DFT results

At the r²SCAN level, LiSr4B3N6 (space group Im-3m) shows a magnetic moment of 0.00 μB/atom.
According to r²SCAN, Sc16TiGe15O56 (space group R-3m) has a magnetic moment of 0.00 μB/atom.
According to r²SCAN+rVV10, Ge2AsTe4 (space group C2/m) has a magnetic moment of 0.00 μB/atom.
At the r²SCAN+rVV10 level, GaSbTe2 (space group R3m) shows a magnetic moment of 0.00 μB/atom.
According to r²SCAN+rVV10, AsS (space group Pbcn) has a magnetic moment of 0.00 μB/atom.
According to r²SCAN+rVV10, BiInTe (space group C2/m) has a magnetic moment of 0.00 μB/atom.
According to r²SCAN+rVV10, Ag2HgSiTe4 (space group I-42m) has a magnetic moment of 0.00 μB/atom.
At the r²SCAN level, melilite-type Tm2Be2GeO7 (remark: 4f moments left out) shows a magnetic moment of 0.00 μB/atom.